Computed values

formula	symmetry	method	computed band gap [eV]
Cs2Li2ThTe4	C2/m	HSE06	2.07
Sn2B2O5	P1	HSE06	3.18